{"compound": "rhombohedral Mg2TiGeO6", "space_group": "R3", "method": "r2SCAN meta-GGA", "shear modulus μ [GPa]": 97, "E-modulus [GPa]": 247}